r2SCAN+SOC gives a (010)-oriented surface of Ba2CaF6 [Immm] (d_slab = 11.9 Å) a computed band gap of 4.1 eV.
MS-PBEl gives Sb substituting for Ir in IrSn [P-3m1] (1 in 18) a density of states within about 0.4 eV of the Fermi level of 0.448 states/eV per atom.